Simulation summary

Crystal; Space group; Case; Method; Remark; Work function [eV]
ScY2Te2; #127; (100) face, 12.0 Å thin film; DFT (PBEsol); -; 3.5
Mg2Pd2Ga3; C2/m; (001) surface, 18.6 Å film; r2SCAN+SOC; -; 4.3
Pt3Mn2Ti; #65; (010) face, 17.7 Å thin film; DFT (PBEsol); not the ground state; 4.6
Y3PTe2; #164; (10-10) face, 10.7 Å thin film; hybrid DFT (HSE06); -; 3.5
Hf2CSb; #166; (11-20) face, 10.1 Å thin film; hybrid DFT (HSE06); -; 4.1
PdRhSc2; #123; (110) face, 6.8 Å thin film; r2SCAN+SOC; -; 3.9
Co3Rh; #123; (110) face, 7.2 Å thin film; DFT-LDA; -; 4.9
Co2Rh3Ru; #156; (11-20) face, 4.0 Å thin film; DFT (PBEsol); -; 4.6
InSrP; #129; (110) face, 9.1 Å thin film; DFT (r2SCAN); -; 3.9
In2Ca4O; #141; (001) face, 20.5 Å thin film; DFT-LDA; -; 3.4
D019 InNi3; -; (10-10) face, 4.6 Å thin film; DFT (r2SCAN); doubtful; 4.4
Mg2Pd5Al; Pbam; (100) surface, 13.5 Å film; vdW-DF2; -; 4.5
Co2ZrY; #123; (110) face, 6.8 Å thin film; DFT (PBEsol); -; 3.7
Bi4Sc5Se; -; slab model of the (001) surface, film thickness ~15 Å, plane indexed on the ordered lattice, In replacing the outermost Bi atoms; DFT (r2SCAN); -; 4.6
Hf3Rh2PdGaAl2; Amm2; (010) surface, 18.6 Å film; DFT (PBEsol); -; 4.3
Mo4V3; #139; (100) face, 6.1 Å thin film; DFT (r2SCAN); -; 4.0